Computed values

clean (0001)-oriented α-Al2O3 surface, surface Al atom (bonded to 5 O; 1.6 Å below the adsorbate-free surface's top heavy atom) beside reacted WF6 (split into F4W (on Al and O) and 2 × F (on Al)), coverage 0.73 per nm² by PBEsol ΔSCF on r2SCAN+rVV10 geometries (remark: its lab check passed, but had no case like this; other products may be lower) → Al 2p3/2 binding energy shift relative to the substrate peak 0.81 eV
clean NiAl(110), surface Al atom (bonded to 6 Ni and 4 Al, and to W of the adsorbate; 0.1 Å above the adsorbate-free surface's top heavy atom) beside reacted W(CO)6 (split into C5O5W (on Al and Ni) and CO (on Ni)), coverage 1.08 per nm² by PBEsol ΔSCF on r2SCAN+rVV10 geometries (remark: its lab check passed, but had no case like this; other products may be lower) → Al 2p3/2 binding energy shift relative to the substrate peak 0.00 eV
uncovered (111) face of rhodium, Al atom (in AlCl2; bonded to 2 Cl, and to 3 Rh of the surface) of reacted AlCl3 (split into AlCl2 (on Rh) and Cl (on Rh)), coverage 1.01 per nm² by PBEsol ΔSCF on r2SCAN+rVV10 geometries (remark: not checked against measurements; other products may be lower) → XPS chemical shift of Al 2p3/2 vs. Al bonded to 3 Cl in AlCl3(g) (adsorbate-free surface work function added) -3.96 eV
clean RuAl(110), Al atom (bonded to 3 C, and to 2 Ru and Al of the surface) of intact adsorbed AlMe3, coverage 1.00 per nm² by r2SCAN ΔSCF on r2SCAN+rVV10 geometries (remark: its lab check passed, but had no case like this) → Al 2p3/2 binding energy shift relative to the substrate peak 1.13 eV, initial-state contribution to the substrate-referenced aluminum 2p3/2 binding-energy shift 0.65 eV, final-state term of ΔE_B(Al 2p3/2) relative to the substrate peak 0.48 eV
clean AlN(10-10), surface Al atom (bonded to 3 N; 0.9 Å below the adsorbate-free surface's top heavy atom) beside reacted NF3 (split into N (on N) and 3 × F (on Al)), coverage 1.08 per nm² by HSE06 ΔSCF on r2SCAN+rVV10 geometries (remark: its lab check passed, but had no case like this; other products may be lower) → Al 2p3/2 binding energy shift relative to the substrate peak 0.78 eV
bare Si(100) in the p(2×2) buckled-dimer reconstruction, Al atom (bonded to 2 C and Cl, and to Si of the surface) of intact adsorbed AlMe2Cl, coverage 0.85 per nm² by HSE06 ΔSCF on r2SCAN+rVV10 geometries (remark: not checked against measurements; partly dissociated, with a bond stretched by over 18%; at best metastable, as a reacted form is lower) → Al 2p3/2 core-level shift with respect to Al bound to 2 C and Cl in gaseous dimethylaluminum chloride -2.50 eV
gaseous aluminium trifluoride (AlF3), Al atom (bonded to 3 F), isolated molecule by RPBE ΔSCF on r2SCAN+rVV10 geometries (remark: its lab check passed, but lacked some of these elements) → aluminum 2p3/2 core-electron binding energy shift (ΔCEBE) from Al bonded to 3 Cl in gaseous AlCl3 0.96 eV
hydroxylated α-cristobalite SiO2(101) (single silanols, 4.9 OH/nm²), Al atom (in CH3AlCl; bonded to C and Cl, and to 2 O of the surface) of the adsorbed product of the step O-H* + AlMe2Cl → O-AlMeCl* + CH4, coverage 0.61 per nm² by HSE06 ΔSCF on r2SCAN+rVV10 geometries (remark: not checked against measurements; the product may have lower forms) → Al 2p3/2 core-level shift with respect to Al bound to 2 C and Cl in gaseous dimethylaluminum chloride -0.43 eV
β-Si3N4(0001) termination carrying 6.0 NH2 + 6.0 NH per nm², Al atom (in C2H11AlHfN3; bonded to 2 N and 2 C) of the adsorbed product of the step Hf-N-H* + AlMe3 → Hf-N-AlMe2* + CH4 (earlier: HfCl4 binds at N-H and loses Cl as HCl, then NH3 replaces the grafted group's Cl with NH2, releasing HCl (three times)), coverage 0.67 per nm² by PBEsol ΔSCF on r2SCAN+rVV10 geometries (remark: not checked against measurements; the product may have lower forms) → XPS chemical shift of Al 2p3/2 with respect to Al bound to 3 C in gaseous trimethylaluminium -3.53 eV